Relaxed structures from a DFT study of interstitial C at the C core of the Lomer edge dislocation in SiC (F-43m)

They can include metastable forms and reference structures, such as a clean host or a free molecule. Learned potentials proposed many of the starting structures, and made any amorphous part.

The defect in the dipole's cell (C281Si280, charge -2), relaxed in r2SCAN:
561
Lattice="15.3561 -15.482 -1.5404 15.3562 15.482 1.5401 0 0 12.3218" pbc="T T T"
Si 15.348 -13.786 0.004
C 17.005 -12.703 0.002
C 14.014 -12.558 0.032
Si 15.765 -9.377 0.005
Si 18.836 -9.434 0.001
Si 12.748 -9.316 0.004
Si 9.733 -9.223 -0.004
C 20.435 -8.352 0
C 14.286 -8.253 0.003
C 17.327 -8.29 0.002
C 8.191 -8.2 -0.001
C 11.273 -8.207 0.001
Si 6.646 -5.168 0
Si 9.722 -5.168 0
Si 12.729 -5.076 0
Si 15.725 -4.989 0
Si 18.811 -4.95 0
Si 21.948 -4.893 0
Si 25.098 -4.885 0
C 8.184 -4.179 0
C 5.175 -4.062 0
C 11.191 -4.06 0
C 14.155 -3.907 0
C 17.203 -3.861 0
C 20.32 -3.801 0
C 26.726 -3.8 0
C 23.504 -3.727 0
Si 7.036 -1.044 0
Si 9.331 -1.043 0
Si 4.184 -0.676 0
Si 12.183 -0.678 0
Si 1.144 -0.565 0
Si 15.22 -0.583 0
Si 25.055 -0.556 0
Si 18.284 -0.516 0
Si 21.373 -0.386 0
Si 28.772 -0.449 0
Si 24.948 1.862 1.334
C 15.077 -14.889 1.535
Si 17.139 -11.615 1.544
C 18.774 -10.551 1.542
Si 8.188 -7.194 1.539
Si 11.269 -7.193 1.54
Si 14.288 -7.192 1.543
Si 17.328 -7.185 1.543
Si 20.432 -7.205 1.542
Si 23.538 -7.209 1.541
C 6.641 -6.18 1.54
C 9.731 -6.178 1.54
C 12.774 -6.118 1.541
C 15.786 -6.077 1.542
C 18.864 -6.073 1.542
C 21.977 -6.047 1.543
Si 8.182 -3.178 1.54
Si 5.245 -3.02 1.54
Si 11.118 -3.02 1.54
Si 14.03 -2.824 1.54
Si 17.081 -2.761 1.541
Si 20.232 -2.677 1.544
Si 26.777 -2.663 1.531
C 6.767 -2.051 1.54
C 9.598 -2.05 1.54
C 3.927 -1.759 1.54
C 12.435 -1.758 1.54
C 15.448 -1.67 1.54
C 18.531 -1.615 1.539
C 28.494 -1.585 1.523
C 21.724 -1.501 1.54
Si 6.242 1.436 1.54
Si 10.134 1.437 1.54
Si 3.065 1.607 1.54
Si 13.319 1.6 1.54
Si 16.407 1.665 1.54
Si 19.43 1.761 1.539
Si 22.25 2.082 1.542
C 8.192 2.409 1.541
C 4.796 2.661 1.54
C 11.589 2.656 1.54
C 14.752 2.76 1.541
C 17.802 2.834 1.542
C 23.624 3.225 1.5
Si 6.625 5.948 1.54
Si 9.752 5.947 1.54
Si 12.901 6.042 1.54
Si 15.983 6.085 1.54
Si 18.999 6.155 1.54
Si 22.019 6.246 1.535
C 8.187 7.108 1.54
C 11.297 7.129 1.54
C 14.415 7.178 1.54
C 17.456 7.216 1.541
C 20.472 7.26 1.54
Si 18.994 10.405 1.54
Si 12.895 10.54 1.54
Si 15.989 10.499 1.54
C 14.503 11.627 1.54
C 17.563 11.574 1.54
Si 14.112 -11.514 1.562
C 15.698 -10.453 1.555
C 12.694 -10.352 1.553
Si 23.493 -2.587 1.563
C 25.184 -1.598 1.579
Si 27.769 1.899 1.586
C 20.69 3.055 1.554
C 26.419 3.088 1.556
C 24.376 1.041 3.045
Si 23.582 4.221 3.033
Si 15.314 -13.809 3.079
C 16.977 -12.715 3.08
C 13.93 -12.632 3.082
Si 15.76 -9.376 3.088
Si 18.832 -9.435 3.083
Si 12.741 -9.312 3.084
Si 9.727 -9.222 3.077
C 20.434 -8.353 3.083
C 14.282 -8.251 3.086
C 17.324 -8.289 3.086
C 8.189 -8.201 3.08
C 11.266 -8.207 3.082
Si 6.647 -5.168 3.08
Si 9.721 -5.167 3.08
Si 12.729 -5.074 3.081
Si 15.727 -4.987 3.081
Si 18.815 -4.948 3.083
Si 21.952 -4.896 3.09
Si 25.107 -4.886 3.083
C 8.184 -4.178 3.08
C 5.176 -4.061 3.081
C 11.191 -4.059 3.081
C 14.157 -3.906 3.081
C 17.207 -3.86 3.082
C 20.326 -3.8 3.085
C 26.737 -3.798 3.079
C 23.507 -3.735 3.097
Si 7.035 -1.042 3.08
Si 9.333 -1.041 3.08
Si 4.175 -0.677 3.08
Si 12.192 -0.678 3.08
Si 1.121 -0.574 3.077
Si 15.245 -0.582 3.08
Si 18.352 -0.516 3.077
Si 28.722 -0.494 3.068
Si 21.553 -0.369 3.068
Si 25.51 -0.39 3.051
C 5.9 0.377 3.08
C 10.472 0.377 3.08
C 2.805 0.52 3.079
C 13.569 0.516 3.08
C 16.656 0.577 3.079
C 19.755 0.67 3.077
C 27.347 0.702 3.064
C 22.746 1.046 3.065
Si 8.19 3.579 3.081
Si 4.915 3.766 3.081
Si 11.466 3.763 3.081
Si 14.606 3.852 3.081
Si 17.659 3.918 3.081
Si 20.614 4.093 3.08
Si 26.489 4.104 3.071
C 6.602 4.785 3.081
C 9.779 4.784 3.081
C 12.968 4.922 3.081
C 16.064 4.994 3.082
C 19.054 5.107 3.085
C 22.042 5.233 3.068
C 25.077 5.266 3.078
Si 11.291 8.28 3.081
Si 14.402 8.292 3.08
Si 17.443 8.284 3.08
Si 20.465 8.281 3.079
C 9.734 9.439 3.082
C 12.859 9.407 3.08
C 15.94 9.401 3.08
C 18.957 9.357 3.08
Si 14.606 12.742 3.073
Si 17.681 12.662 3.079
C 16.261 13.819 3.077
C 15.07 -14.898 4.62
Si 14.078 -11.552 4.62
Si 17.125 -11.623 4.62
C 18.765 -10.556 4.62
C 15.674 -10.474 4.62
C 12.681 -10.365 4.62
Si 8.186 -7.194 4.621
Si 11.267 -7.191 4.621
Si 14.288 -7.188 4.621
Si 17.33 -7.181 4.622
Si 20.433 -7.206 4.624
Si 23.541 -7.21 4.622
C 6.641 -6.18 4.621
C 9.729 -6.177 4.621
C 12.773 -6.116 4.621
C 15.788 -6.074 4.621
C 18.868 -6.071 4.622
C 21.98 -6.049 4.626
Si 8.184 -3.177 4.621
Si 5.248 -3.019 4.621
Si 11.12 -3.019 4.621
Si 14.037 -2.822 4.62
Si 17.095 -2.757 4.62
Si 20.258 -2.667 4.619
Si 26.825 -2.667 4.618
Si 23.541 -2.549 4.619
C 6.769 -2.05 4.621
C 9.6 -2.049 4.621
C 3.929 -1.759 4.62
C 12.44 -1.758 4.62
C 15.459 -1.67 4.62
C 18.556 -1.612 4.62
C 28.525 -1.606 4.615
C 21.77 -1.488 4.618
C 25.315 -1.497 4.62
Si 6.234 1.435 4.62
Si 10.138 1.436 4.621
Si 3.047 1.602 4.62
Si 13.326 1.598 4.62
Si 16.42 1.661 4.62
Si 19.447 1.752 4.618
Si 27.652 1.765 4.613
Si 22.274 2.066 4.608
Si 24.854 2.061 4.585
C 8.19 2.41 4.621
C 4.785 2.658 4.62
C 11.593 2.655 4.62
C 14.76 2.758 4.62
C 17.817 2.828 4.62
C 20.712 3.036 4.619
C 26.396 3.055 4.619
C 23.562 3.3 4.609
Si 6.623 5.947 4.622
Si 9.753 5.947 4.621
Si 12.903 6.041 4.621
Si 15.985 6.085 4.621
Si 18.999 6.156 4.622
Si 22.021 6.243 4.611
C 8.187 7.108 4.622
C 11.298 7.128 4.621
C 14.417 7.178 4.621
C 17.456 7.216 4.622
C 20.474 7.257 4.618
Si 18.996 10.404 4.62
Si 12.9 10.539 4.619
Si 15.991 10.5 4.618
C 14.507 11.631 4.615
C 17.565 11.574 4.62
Si 15.314 -13.809 6.162
C 16.977 -12.715 6.161
C 13.93 -12.632 6.159
Si 15.76 -9.377 6.153
Si 18.832 -9.437 6.159
Si 12.741 -9.312 6.157
Si 9.727 -9.222 6.164
C 20.433 -8.356 6.159
C 14.282 -8.252 6.156
C 17.324 -8.291 6.156
C 8.189 -8.201 6.161
C 11.266 -8.207 6.159
Si 6.648 -5.168 6.161
Si 9.723 -5.166 6.161
Si 12.731 -5.073 6.161
Si 15.731 -4.985 6.161
Si 18.823 -4.944 6.16
Si 21.965 -4.885 6.16
Si 25.12 -4.882 6.161
C 8.185 -4.178 6.161
C 5.178 -4.061 6.161
C 11.193 -4.059 6.161
C 14.16 -3.905 6.161
C 17.214 -3.857 6.161
C 20.339 -3.792 6.161
C 26.749 -3.797 6.161
C 23.54 -3.705 6.161
Si 7.035 -1.041 6.161
Si 9.334 -1.041 6.161
Si 4.173 -0.677 6.161
Si 12.195 -0.678 6.161
Si 1.12 -0.578 6.161
Si 15.249 -0.583 6.161
Si 18.359 -0.517 6.161
Si 28.726 -0.51 6.161
Si 21.561 -0.37 6.161
Si 25.535 -0.372 6.161
C 5.898 0.377 6.161
C 10.474 0.377 6.161
C 2.801 0.518 6.161
C 13.573 0.515 6.161
C 16.662 0.576 6.161
C 19.762 0.668 6.161
C 27.331 0.679 6.16
C 22.736 1.058 6.161
C 24.371 1.061 6.161
Si 8.189 3.578 6.161
Si 4.909 3.764 6.161
Si 11.468 3.762 6.161
Si 14.61 3.851 6.161
Si 17.664 3.914 6.161
Si 20.622 4.083 6.161
Si 26.483 4.094 6.161
Si 23.56 4.255 6.161
C 6.599 4.783 6.161
C 9.78 4.783 6.161
C 12.971 4.921 6.161
C 16.068 4.992 6.161
C 19.061 5.1 6.161
C 22.028 5.248 6.161
C 25.076 5.263 6.161
Si 11.295 8.279 6.161
Si 14.404 8.292 6.16
Si 17.444 8.286 6.16
Si 20.468 8.278 6.16
C 9.74 9.438 6.163
C 12.863 9.407 6.16
C 15.942 9.403 6.159
C 18.959 9.355 6.16
Si 14.626 12.732 6.158
Si 17.686 12.661 6.16
C 16.266 13.815 6.159
C 15.077 -14.89 7.706
Si 17.138 -11.615 7.697
Si 14.112 -11.514 7.679
C 18.774 -10.552 7.699
C 15.698 -10.454 7.686
C 12.694 -10.352 7.688
Si 8.188 -7.194 7.702
Si 11.27 -7.193 7.701
Si 14.289 -7.192 7.698
Si 17.329 -7.185 7.697
Si 20.434 -7.207 7.697
Si 23.541 -7.21 7.699
C 6.641 -6.18 7.701
C 9.732 -6.178 7.701
C 12.775 -6.117 7.699
C 15.788 -6.077 7.699
C 18.867 -6.073 7.698
C 21.98 -6.05 7.695
Si 8.185 -3.177 7.701
Si 5.248 -3.019 7.701
Si 11.121 -3.019 7.701
Si 14.037 -2.822 7.701
Si 17.095 -2.757 7.701
Si 20.258 -2.667 7.702
Si 26.825 -2.667 7.704
Si 23.541 -2.549 7.702
C 6.769 -2.05 7.701
C 9.6 -2.05 7.701
C 3.929 -1.759 7.701
C 12.441 -1.758 7.701
C 15.459 -1.67 7.701
C 18.555 -1.613 7.702
C 28.524 -1.606 7.706
C 21.77 -1.488 7.704
C 25.315 -1.497 7.702
Si 6.234 1.435 7.701
Si 10.138 1.436 7.701
Si 3.048 1.602 7.701
Si 13.327 1.598 7.701
Si 16.42 1.661 7.701
Si 19.447 1.752 7.703
Si 27.652 1.765 7.708
Si 22.274 2.066 7.714
Si 24.854 2.061 7.737
C 8.191 2.409 7.701
C 4.785 2.658 7.701
C 11.593 2.655 7.701
C 14.761 2.758 7.701
C 17.817 2.828 7.701
C 20.712 3.036 7.703
C 26.396 3.055 7.702
C 23.562 3.3 7.712
Si 6.624 5.945 7.7
Si 9.754 5.946 7.701
Si 12.904 6.041 7.701
Si 15.985 6.085 7.7
Si 18.999 6.156 7.699
Si 22.021 6.243 7.71
C 8.188 7.106 7.7
C 11.3 7.127 7.701
C 14.418 7.178 7.7
C 17.456 7.217 7.699
C 20.474 7.257 7.704
Si 18.998 10.404 7.701
Si 12.908 10.536 7.701
Si 15.996 10.497 7.701
C 14.515 11.626 7.701
C 17.568 11.574 7.701
Si 15.348 -13.787 9.237
C 17.004 -12.703 9.239
C 14.014 -12.558 9.209
Si 15.765 -9.378 9.236
Si 18.836 -9.435 9.239
Si 12.748 -9.316 9.237
Si 9.733 -9.223 9.245
C 20.436 -8.353 9.239
C 14.287 -8.253 9.238
C 17.327 -8.29 9.238
C 8.191 -8.2 9.242
C 11.273 -8.208 9.24
Si 6.647 -5.168 9.241
Si 9.723 -5.168 9.241
Si 12.73 -5.076 9.24
Si 15.727 -4.989 9.24
Si 18.815 -4.95 9.238
Si 21.952 -4.897 9.231
Si 25.107 -4.886 9.238
C 8.184 -4.179 9.241
C 5.176 -4.062 9.241
C 11.192 -4.06 9.241
C 14.157 -3.907 9.24
C 17.206 -3.862 9.239
C 20.325 -3.801 9.236
C 26.737 -3.798 9.242
C 23.507 -3.736 9.224
Si 7.035 -1.042 9.241
Si 9.333 -1.041 9.241
Si 4.175 -0.677 9.242
Si 12.193 -0.678 9.241
Si 1.121 -0.574 9.244
Si 15.245 -0.582 9.242
Si 18.352 -0.516 9.244
C 5.9 0.377 9.242
C 10.472 0.377 9.241
C 2.805 0.52 9.243
C 13.569 0.516 9.241
C 16.656 0.577 9.242
C 19.756 0.67 9.244
Si 8.19 3.579 9.241
Si 4.915 3.766 9.24
Si 11.467 3.763 9.241
Si 14.607 3.852 9.241
Si 17.659 3.918 9.24
Si 20.614 4.094 9.241
C 6.602 4.784 9.24
C 9.78 4.783 9.241
C 12.969 4.922 9.241
C 16.064 4.994 9.24
C 19.054 5.108 9.236
C 25.077 5.266 9.243
Si 11.295 8.279 9.241
Si 14.405 8.291 9.242
Si 17.444 8.284 9.241
Si 20.466 8.281 9.242
C 9.74 9.438 9.239
C 12.863 9.406 9.242
C 15.942 9.402 9.242
C 18.958 9.357 9.241
Si 14.626 12.732 9.244
Si 17.686 12.661 9.242
C 16.266 13.815 9.243
Si 28.722 -0.494 9.253
Si 21.553 -0.369 9.253
Si 25.51 -0.39 9.27
C 27.347 0.702 9.257
C 22.746 1.046 9.256
C 24.377 1.041 9.277
Si 26.489 4.104 9.25
Si 23.583 4.22 9.288
C 22.042 5.233 9.253
C 25.184 -1.598 10.742
Si 27.769 1.899 10.735
C 15.123 -14.867 10.782
Si 17.147 -11.613 10.781
Si 14.119 -11.516 10.781
C 15.704 -10.454 10.781
C 18.78 -10.549 10.781
C 12.706 -10.351 10.781
Si 8.188 -7.194 10.781
Si 11.272 -7.194 10.781
Si 14.289 -7.194 10.781
Si 17.328 -7.186 10.781
Si 20.433 -7.205 10.78
Si 23.538 -7.209 10.78
C 6.641 -6.18 10.781
C 9.733 -6.179 10.781
C 12.776 -6.118 10.781
C 15.787 -6.078 10.781
C 18.865 -6.074 10.78
C 21.977 -6.047 10.778
Si 8.183 -3.178 10.781
Si 5.245 -3.02 10.781
Si 11.118 -3.02 10.781
Si 14.03 -2.824 10.781
Si 17.081 -2.762 10.779
Si 20.232 -2.678 10.777
Si 26.777 -2.663 10.79
Si 23.492 -2.587 10.759
C 6.767 -2.051 10.781
C 9.598 -2.051 10.781
C 3.927 -1.759 10.782
C 12.435 -1.759 10.781
C 15.448 -1.671 10.781
C 18.531 -1.616 10.781
C 28.494 -1.585 10.798
C 21.724 -1.502 10.782
Si 6.241 1.436 10.781
Si 10.134 1.437 10.781
Si 3.065 1.607 10.781
Si 13.319 1.6 10.781
Si 16.407 1.666 10.781
Si 19.43 1.761 10.782
Si 22.25 2.082 10.78
C 8.192 2.409 10.781
C 4.796 2.66 10.781
C 11.589 2.656 10.781
C 14.752 2.76 10.781
C 17.802 2.834 10.779
C 20.691 3.055 10.768
C 26.419 3.088 10.765
C 23.624 3.225 10.821
Si 6.625 5.947 10.78
Si 9.753 5.947 10.781
Si 12.902 6.041 10.781
Si 15.984 6.085 10.781
Si 18.999 6.155 10.781
Si 22.019 6.246 10.786
C 8.188 7.108 10.78
C 11.298 7.128 10.781
C 14.416 7.178 10.782
C 17.456 7.216 10.781
C 20.472 7.26 10.782
Si 18.995 10.405 10.782
Si 12.9 10.538 10.783
Si 15.991 10.499 10.784
C 14.507 11.63 10.787
C 17.565 11.574 10.782
Si 24.949 1.861 10.987
C 5.906 0.378 12.322
C 10.466 0.377 12.322
C 2.822 0.524 12.322
C 13.555 0.517 12.322
C 16.618 0.579 12.322
C 19.649 0.671 12.321
C 23.854 0.834 12.322
C 26.196 0.82 12.321
C 27.65 0.961 12.321
C 22.4 1.069 12.322
Si 8.191 3.58 12.322
Si 4.919 3.767 12.322
Si 11.466 3.763 12.322
Si 14.605 3.853 12.322
Si 17.658 3.919 12.322
Si 20.619 4.088 12.321
Si 26.508 4.101 12.321
Si 23.577 4.229 12.321
C 6.604 4.785 12.322
C 9.779 4.784 12.322
C 12.968 4.923 12.322
C 16.063 4.994 12.322
C 19.056 5.104 12.322
C 22.038 5.241 12.322
C 25.085 5.266 12.321
Si 11.291 8.28 12.322
Si 14.402 8.292 12.322
Si 17.443 8.284 12.322
Si 20.465 8.281 12.322
C 9.734 9.439 12.321
C 12.859 9.407 12.323
C 15.94 9.401 12.323
C 18.956 9.357 12.322
Si 14.606 12.742 12.329
Si 17.681 12.662 12.322
C 16.261 13.819 12.325
